Simulation summary

compound & lab value & method & remark & result \\
\hline
Li$_{2}$O(110)/Au(111) interface & - & r²SCAN+rVV10 & this method failed a lab check: a work of adhesion's change between two substrates & ideal work of separation 1.00 J m-2; work of adhesion W$_{ad}$ (at most 2γ_metal) 1.00 J m-2; wetting angle θ 101 deg \\
Cr/6H-SiC(000$\bar{1}$) interface & Cr on SiC (6H): Schottky barrier for electrons = 1.15 eV (ex-situ measurement) & r²SCAN with HSE06 band edges & this method failed its lab check & Schottky barrier height for electrons 0.94 eV; Schottky barrier height for holes 1.97 eV \\
tetragonal PbTiO$_{3}$(100) grown on trigonal Pr$_{2}$O$_{2}$Se(01$\bar{1}$1) & - & r²SCAN+rVV10 & - & ideal work of separation 1.51 J m-2; smallest cross-interface atomic separation 1.96 Å; interface dipole potential 0.31 eV \\
TiC/Ge(111) interface & - & DFT (r2SCAN) & - & interface energy 0.55 J m-2 \\
crystalline Mo$_{3}$TiC$_{4}$/amorphous Al$_{2}$O$_{3}$ gate stack, interfacial oxygen 7 nm⁻² & - & DFT (r2SCAN) & a learned potential made the glass; this method failed its lab check & eWF 4.689 eV \\
MgPd/GaSb(110) interface & - & r²SCAN with HSE06 band edges & this method failed its lab check & Schottky barrier height for electrons 0.27 eV; Schottky barrier height for holes 0.26 eV \\
Pm-3m LaMg(110) on P63mc InN(11-20) & - & r²SCAN+rVV10 & - & smallest cross-interface atomic separation 2.11 Å; interface dipole potential -1.21 eV \\
orthorhombic ZrSi$_{2}$(010) grown on cubic BaSnO$_{3}$(100) & - & r²SCAN+rVV10 & - & smallest cross-interface atomic separation 2.10 Å; interface dipole potential -0.24 eV \\
1L-HfNCl/1L-In2Se3-tet & - & r²SCAN+rVV10 & - & interlayer binding energy 11.87 meV/Å^2; vdW gap width 3.442 Å; interface dipole energy -0.071 eV \\
amorphous-SiO$_{2}$/mostly crystalline HfO$_{2}$ interface with an oxide layer of Sr and Lu in a 75:25 ratio & - & r²SCAN with HSE06's opening & a learned potential made the glass & calculated E$_{g}$(slab) 4.745 eV \\
Re on c-BN(001) & - & DFT (r2SCAN) & - & interface energy 4.52 J m-2 \\
cubic TbZn(100) grown on monoclinic Al$_{2}$O$_{3}$(100) & - & r²SCAN+rVV10 & - & smallest cross-interface atomic separation 2.45 Å; interface dipole potential 0.66 eV \\